At the HSE06 ΔSCF on r²SCAN+rVV10 geometries level, a surface Hf atom (bonded to 4 O, and to 2 Cl of the adsorbate; 0.8 Å below the adsorbate-free surface's top heavy atom) beside reacted TaCl5 (split into Cl4Ta (on Hf and O) and Cl (on Hf)) on bare (001) surface of monoclinic HfO₂ (coverage = 0.95/nm2) (remark: its lab check passed, but had no case like this; the surface is metastable, as it has a lower form; other products may be lower; less sure for a transition metal in a compound) shows a ΔEB(Hf 4f7/2) relative to the substrate line of 0.26 eV.